{"formula": "Mo", "sg": "Im-3m", "case": "free-standing (111) nanofilm (thickness 1.18 nm), 13 atomic planes, ordered array of 5.8 F adatoms per nm² on the upper surface", "xc": "DFT-r2SCAN", "remark": "this method missed its lab check on elements' work functions", "average work function of the top and bottom surfaces [eV]": 4.30}
{"formula": "CoSi", "sg": "P213", "case": "freestanding NW (wire axis ∥ [111], D = 1.32 nm), wire stoichiometry Co49Si49, 98 atoms in the 1D unit cell", "xc": "DFT-r2SCAN", "remark": "this method missed its lab check on elements' work functions; magnetic here, unlike the bulk, perhaps spuriously", "electron work function [eV]": 4.54}
{"formula": "NbP", "sg": "I41md", "case": "free-standing 0.66 nm thick (112) film, 6 atomic layers, unlike faces with the top one Nb-terminated, with 3.4 O atoms/nm² adsorbed in an ordered layer on the top face", "xc": "RPBE on rescaled r2SCAN geometries", "remark": "this method missed its lab check on elements' work functions", "average work function of the top and bottom surfaces [eV]": 4.47}
{"formula": "Co(0001) surface carrying 1.6 adsorbed hydrogen atoms per nm², with no termination before adsorption", "case": "0.63 nm² slab cell", "xc": "r2SCAN+rVV10", "remark": "this method missed its lab check on level shifts", "E_vac − E_F [eV]": 5.05, "ΔWF vs. unmodified surface [eV]": -0.02}
{"formula": "Al3Ru2", "sg": "I4/mmm", "case": "freestanding NW (wire axis ∥ [100], D = 0.75 nm), wire stoichiometry Al6Ru4, 10 atoms in the 1D unit cell", "xc": "DFT-r2SCAN", "remark": "this method missed its lab check on elements' work functions; magnetic here, unlike the bulk, perhaps spuriously", "electron work function [eV]": 4.24}
{"formula": "AlPt", "sg": "P213", "case": "free-standing (100) nanofilm (thickness 1.22 nm), 10 atomic planes, top and bottom both Al/Pt-terminated, each 0.92 Å from the next Al/Pt layer inward as cut, ordered overlayer of 4.2 Cl adatoms per nm² on the upper surface", "xc": "RPBE on rescaled r2SCAN geometries", "remark": "this method missed its lab check on elements' work functions", "average work function of the top and bottom surfaces [eV]": 5.03}
{"formula": "MoP", "sg": "P-6m2", "case": "free-standing 3.02 nm thick (0001) film, 19 atomic layers, both faces Mo-terminated, with 5.5 F atoms/nm² adsorbed in an ordered layer on the top face", "xc": "DFT-r2SCAN", "remark": "this method missed its lab check on elements' work functions", "average work function of the top and bottom surfaces [eV]": 4.44}
{"formula": "1,5-cyclooctadiene adsorbed as an adlayer on Ir(100)", "case": "1.19 nm² cell, cod: 1,5-cyclooctadiene", "xc": "rev-vdW-DF2", "remark": "lies above a mixture of thinner and denser layers in rev-vdW-DF2", "work function for an areal density of 2.5 adsorbates per nm² [eV]": 4.25, "average net Bader charge on each adsorbate at 2.5 nm^-2 [e]": -0.16}
{"formula": "adlayer of CHC on Al/Cu-terminated η2-CuAl(001) (axes b < c < a)", "case": "slab cell with a surface area of 1.23 nm²", "xc": "rev-vdW-DF2", "remark": "the surface itself rearranges; at best metastable in rev-vdW-DF2; may be far too high, as forms that rebuild the surface were set aside", "work function for an areal density of 12.2 adsorbates per nm² [eV]": 3.34, "average net Bader charge on each adsorbate at 12.2 nm^-2 [e]": -1.14}
{"formula": "surface-bound CH3O on the mixed Al/Ru-terminated (110) plane of RuAl", "case": "slab cell with a surface area of 1.01 nm²", "xc": "rev-vdW-DF2", "remark": "the surface itself rearranges; at best metastable in rev-vdW-DF2; may be far too high, as forms that rebuild the surface were set aside", "work function for an areal density of 12.8 adsorbates per nm² [eV]": 3.52, "average net Bader charge on each adsorbate at 12.8 nm^-2 [e]": -0.68}
{"formula": "(010) face of orthorhombic NiSi (Pnma, b shortest), initially bare, with fluorine adsorbed at an areal density of 21.3 atoms nm⁻²", "case": "1.13 nm² slab cell", "xc": "rev-vdW-DF2//r2SCAN+rVV10", "remark": "a rebuilt layer, which a real surface needn't reach; the starting surface has a lower form", "E_vac − E_F [eV]": 5.78, "ΔWF vs. unmodified surface [eV]": 0.91}
{"formula": "Ag(111) surface carrying 6.9 adsorbed fluorine atoms per nm², with no termination before adsorption", "case": "0.86 nm² slab cell", "xc": "r2SCAN+rVV10", "remark": "this method missed its lab check on level shifts", "E_vac − E_F [eV]": 7.02, "ΔWF vs. unmodified surface [eV]": 2.52}